DFT results

## In-Ga-Zn oxide (amorphous, 5:1:3 metal atomic ratio), In atom (bonded to 5 O; 3.90 Å from the defect) at an O vacancy holding two H (charge +2; as one H on metal and a hydroxyl; the missing O was bonded to 2 In, 1 Ga and 1 Zn; nearest metals In at 2.2 Å, Zn at 2.2 Å, In at 2.3 Å, Ga at 2.3 Å and In at 3.4 Å)
LAK on r2SCAN geometries results
remark: such values missed their lab check, which had only other elements; a learned potential made the glass
indium-115 quadrupolar coupling C_Q: -155 MHz

## In-Ga-Zn oxide (amorphous, 3:1:1 metal atomic ratio), In atom (bonded to 6 O; to 5 O without the defect; 2.63 Å from the defect) at interstitial H (charge -1; as a hydroxyl; nearest metals In at 2.6 Å, Zn at 2.8 Å, In at 2.8 Å, In at 2.9 Å and In at 3.0 Å)
HSE06 on r2SCAN geometries results
remark: such values missed their lab check, which had only other elements; a learned potential made the glass; it may ionize in a larger cell; metals trap two of the electrons, and in HSE06 such forms are almost never as stable as charge +1; includes a lasting rearrangement of the glass
indium-115 quadrupolar coupling C_Q: -261 MHz

## amorphous In-Ga oxide (In:Ga = 1:1), In atom (bonded to 6 O at 2.05 to 2.57 Å), defect-free, quenched sample 8
HSE06 on r2SCAN geometries results
remark: such values missed their lab check, which had only other elements; a learned potential made the glass
indium-115 quadrupolar coupling C_Q: 301 MHz

## In-Zn-O in the amorphous phase (In:Zn at. ratio 1:1), In atom (with a share of the trapped electrons; neighbours O at 2.14, 2.18, 2.25 and 2.38 Å; nearest metal In at 3.00 Å; 1.71 Å from the defect) at an O vacancy with one H 2.2 Å away (charge -1; as H on metal; the missing O was bonded to 2 In and 1 Zn; the metals nearest to the vacant site are Zn at 1.7 Å, In at 1.7 Å, In at 1.9 Å, Zn at 3.1 Å and Zn at 3.5 Å)
r2SCAN meta-GGA results
remark: such values missed their lab check, which had only other elements; a learned potential made the glass; it may ionize in a larger cell; metals trap two of the electrons, and in HSE06 such forms are almost never as stable as charge +1
indium-115 quadrupolar coupling C_Q: -225 MHz
electric field gradient asymmetry parameter: 0.45

## In-Ga-Zn oxide (amorphous, 3:1:2 metal atomic ratio), In atom (bonded to 5 O and 1 H; to 6 O without the defect; 2.18 Å from the defect) at interstitial H (charge -1; as H on metal; nearest metals Zn at 1.7 Å, In at 1.9 Å, In at 2.2 Å, In at 2.8 Å and In at 3.2 Å)
r2SCAN meta-GGA results
remark: such values missed their lab check, which had only other elements; a learned potential made the glass; usually not the lowest form at this charge
indium-115 quadrupolar coupling C_Q: 294 MHz
electric field gradient asymmetry parameter: 0.22

## amorphous In-Ga-Zn oxide (In:Ga:Zn = 4:1:1), In atom (bonded to 4 O; to 5 O without the defect; 3.77 Å from the defect) at an O vacancy with one H 3.2 Å away (charge -1; as H on metal; the missing O was bonded to 2 In, 1 Ga and 1 Zn; the metals nearest to the vacant site are Ga at 1.5 Å, In at 1.9 Å, In at 2.1 Å, Ga at 3.7 Å and In at 3.8 Å)
LAK on r2SCAN geometries results
remark: such values missed their lab check, which had only other elements; a learned potential made the glass; it may ionize in a larger cell; metals trap two of the electrons, and in HSE06 such forms are almost never as stable as charge +1; includes a lasting rearrangement of the glass
indium-115 quadrupolar coupling C_Q: -422 MHz

## amorphous In-Ga-Zn oxide (In:Ga:Zn = 1:4:1), In atom (bonded to 5 O; 2.97 Å from the defect) at interstitial H (charge -1; as a hydroxyl; nearest metals Ga at 2.4 Å, Ga at 2.7 Å, In at 2.8 Å, In at 3.0 Å and Ga at 3.1 Å)
HSE06 on r2SCAN geometries results
remark: such values missed their lab check, which had only other elements; a learned potential made the glass; metals trap two of the electrons, and in HSE06 such forms are almost never as stable as charge +1; the sign means little, as η is near 1
indium-115 quadrupolar coupling C_Q: 145 MHz

## In-Ga-O in the amorphous phase (In:Ga at. ratio 1:2), In atom (bonded to 6 O at 2.11 to 2.29 Å), defect-free, quenched sample 7
r2SCAN meta-GGA results
remark: such values missed their lab check, which had only other elements; a learned potential made the glass
indium-115 quadrupolar coupling C_Q: 108 MHz
electric field gradient asymmetry parameter: 0.82

## In-Zn-O in the amorphous phase (In:Zn at. ratio 2:1), In atom (with a share of the trapped electrons; neighbours O at 2.14, 2.16 and 2.16 Å; H at 2.01 Å; nearest metal Zn at 2.76 Å; 1.71 Å from the defect) at an O vacancy holding one H (charge -1; as H on metal; the missing O was bonded to 4 In; nearest metals In at 1.7 Å, In at 2.4 Å, In at 2.5 Å, In at 2.5 Å and Zn at 2.8 Å)
r2SCAN meta-GGA results
remark: such values missed their lab check, which had only other elements; a learned potential made the glass; it may ionize in a larger cell; metals trap two of the electrons, and in HSE06 such forms are almost never as stable as charge +1; includes a lasting rearrangement of the glass; the sign means little, as η is near 1
indium-115 quadrupolar coupling C_Q: -189 MHz
electric field gradient asymmetry parameter: 0.98

## In-Ga-Zn oxide (amorphous, 1:3:6 metal atomic ratio), In atom (bonded to 5 O; 3.73 Å from the defect) at an O vacancy (charge +2; the missing O was bonded to 3 In and 1 Zn; nearest metals Zn at 2.4 Å, In at 2.4 Å, In at 2.5 Å, In at 2.7 Å and In at 2.9 Å)
r2SCAN meta-GGA results
remark: such values missed their lab check, which had only other elements; a learned potential made the glass; includes a lasting rearrangement of the glass
indium-115 quadrupolar coupling C_Q: -178 MHz
electric field gradient asymmetry parameter: 0.83

## In-Ga-O in the amorphous phase (In:Ga at. ratio 2:1), In atom (with a share of the trapped electrons; neighbours O at 2.07, 2.16, 2.33 and 2.63 Å; nearest metal In at 2.94 Å; 2.13 Å from the defect) at interstitial H (charge -1; as a hydroxyl; nearest metals In at 2.1 Å, In at 2.4 Å, In at 2.4 Å, In at 2.7 Å and In at 2.8 Å)
LAK on r2SCAN geometries results
remark: such values missed their lab check, which had only other elements; a learned potential made the glass; the structure isn't a minimum in HSE06; it may ionize in a larger cell; metals trap two of the electrons, and in HSE06 such forms are almost never as stable as charge +1; the sign means little, as η is near 1
indium-115 quadrupolar coupling C_Q: 318 MHz
electric field gradient asymmetry parameter: 0.94

## In-Zn-O in the amorphous phase (In:Zn at. ratio 5:1), In atom (with a share of the trapped electrons; neighbours O at 2.14, 2.18, 2.23, 2.32 and 2.45 Å; nearest metal In at 3.03 Å; 2.69 Å from the defect) at interstitial H (charge -1; as a hydroxyl; nearest metals In at 2.6 Å, In at 2.7 Å, In at 2.7 Å, In at 3.0 Å and In at 3.1 Å)
HSE06 on r2SCAN geometries results
remark: such values missed their lab check, which had only other elements; a learned potential made the glass; it may ionize in a larger cell; metals trap two of the electrons, and in HSE06 such forms are almost never as stable as charge +1; includes a lasting rearrangement of the glass
indium-115 quadrupolar coupling C_Q: -200 MHz
electric field gradient asymmetry parameter: 0.66

## In-Ga-Zn oxide (amorphous, 5:1:6 metal atomic ratio), In atom (bonded to 5 O at 2.06 to 2.43 Å), defect-free, quenched sample 7
HSE06 on r2SCAN geometries results
remark: such values missed their lab check, which had only other elements; a learned potential made the glass
indium-115 quadrupolar coupling C_Q: 80 MHz

## amorphous In2O3, In atom (bonded to 6 O; 3.95 Å from the defect) at an O vacancy holding one H (charge +1; as H on metal; the missing O was bonded to 4 In; nearest metals In at 2.0 Å, In at 2.3 Å, In at 2.4 Å, In at 2.8 Å and In at 4.0 Å)
LAK on r2SCAN geometries results
remark: such values missed their lab check, which had only other elements; a learned potential made the glass
indium-115 quadrupolar coupling C_Q: -152 MHz

## In-Zn-O in the amorphous phase (In:Zn at. ratio 1:2), In atom (bonded to 5 O; to 6 O without the defect; 3.31 Å from the defect) at an O vacancy (charge +2; the missing O was bonded to 4 Zn; nearest metals Zn at 2.0 Å, Zn at 2.4 Å, Zn at 2.8 Å, Zn at 2.8 Å and Zn at 3.1 Å)
LAK on r2SCAN geometries results
remark: such values missed their lab check, which had only other elements; a learned potential made the glass; includes a lasting rearrangement of the glass; the sign means little, as η is near 1
indium-115 quadrupolar coupling C_Q: -231 MHz

## amorphous In-Ga oxide (In:Ga = 1:5), In atom (bonded to 6 O; 2.93 Å from the defect) at interstitial H (charge +1; as a hydroxyl; nearest metals Ga at 2.3 Å, In at 2.6 Å, Ga at 2.7 Å, In at 2.9 Å and In at 2.9 Å)
HSE06 on r2SCAN geometries results
remark: such values missed their lab check, which had only other elements; a learned potential made the glass
indium-115 quadrupolar coupling C_Q: 109 MHz

## In-Ga-O in the amorphous phase (In:Ga at. ratio 3:1), In atom (bonded to 5 O; to 6 O without the defect; 2.57 Å from the defect) at an O vacancy holding one H (charge +1; as H on metal; the missing O was bonded to 4 In; nearest metals In at 2.0 Å, In at 2.2 Å, In at 2.4 Å, In at 2.6 Å and In at 3.3 Å)
HSE06 on r2SCAN geometries results
remark: such values missed their lab check, which had only other elements; a learned potential made the glass
indium-115 quadrupolar coupling C_Q: -173 MHz

## amorphous In-Ga-Zn oxide (In:Ga:Zn = 3:2:1), In atom (bonded to 5 O at 2.07 to 2.28 Å), defect-free, quenched sample 6
r2SCAN meta-GGA results
remark: such values missed their lab check, which had only other elements; a learned potential made the glass
indium-115 quadrupolar coupling C_Q: -213 MHz
electric field gradient asymmetry parameter: 0.70

## amorphous In-Ga-Zn oxide (In:Ga:Zn = 2:3:1), In atom (with a share of the trapped electrons; neighbours O at 2.11, 2.12 and 2.12 Å; nearest metal In at 2.70 Å; 3.25 Å from the defect) at interstitial H (charge -1; as a hydroxyl; nearest metals Ga at 2.4 Å, Ga at 2.5 Å, In at 2.6 Å, Ga at 2.8 Å and In at 3.2 Å)
r2SCAN meta-GGA results
remark: such values missed their lab check, which had only other elements; a learned potential made the glass; the structure isn't a minimum in HSE06; metals trap two of the electrons, and in HSE06 such forms are almost never as stable as charge +1
indium-115 quadrupolar coupling C_Q: -207 MHz
electric field gradient asymmetry parameter: 0.83

## amorphous In-Ga-Zn oxide (In:Ga:Zn = 10:1:1), In atom (bonded to 5 O; 3.58 Å from the defect) at an O vacancy (charge +2; the missing O was bonded to 2 In and 1 Zn; nearest metals Zn at 2.2 Å, In at 2.3 Å, In at 2.9 Å, Ga at 3.0 Å and In at 3.6 Å)
HSE06 on r2SCAN geometries results
remark: such values missed their lab check, which had only other elements; a learned potential made the glass
indium-115 quadrupolar coupling C_Q: -176 MHz

## In-Ga-Zn oxide (amorphous, 2:1:2 metal atomic ratio), In atom (bonded to 4 O at 2.01 to 2.09 Å), defect-free, quenched sample 7
r2SCAN meta-GGA results
remark: such values missed their lab check, which had only other elements; a learned potential made the glass; the sign means little, as η is near 1
indium-115 quadrupolar coupling C_Q: 172 MHz
electric field gradient asymmetry parameter: 0.93

## In-Ga-Zn oxide (amorphous, 2:1:3 metal atomic ratio), In atom (bonded to 6 O; 3.93 Å from the defect) at an O vacancy holding one H (charge +1; as H on metal; the missing O was bonded to 1 Ga and 3 Zn; nearest metals Zn at 1.8 Å, Zn at 2.0 Å, Zn at 2.3 Å, Ga at 2.9 Å and Zn at 3.4 Å)
LAK on r2SCAN geometries results
remark: such values missed their lab check, which had only other elements; a learned potential made the glass
indium-115 quadrupolar coupling C_Q: -356 MHz

## amorphous phase of InGaZnO$_{4}$ (3 K/ps quench), In atom (with a share of the trapped electrons; neighbours O at 2.14, 2.22 and 2.29 Å; nearest metal In at 2.98 Å; 1.41 Å from the defect) at an O vacancy (charge 0; the missing O was bonded to 2 In and 1 Ga; nearest metals In at 1.4 Å, In at 2.3 Å, Ga at 2.4 Å, In at 3.1 Å and Zn at 3.2 Å)
r2SCAN meta-GGA results
remark: such values missed their lab check, which had only other elements; a learned potential made the glass
indium-115 quadrupolar coupling C_Q: 319 MHz
electric field gradient asymmetry parameter: 0.40

## amorphous In-Zn oxide (In:Zn = 1:3), In atom (bonded to 4 O; to 5 O without the defect; 3.96 Å from the defect) at an O vacancy (charge +2; the missing O was bonded to 1 In and 3 Zn; nearest metals Zn at 2.3 Å, In at 2.3 Å, Zn at 2.6 Å, Zn at 2.7 Å and Zn at 2.7 Å)
r2SCAN meta-GGA results
remark: such values missed their lab check, which had only other elements; a learned potential made the glass
indium-115 quadrupolar coupling C_Q: -271 MHz
electric field gradient asymmetry parameter: 0.53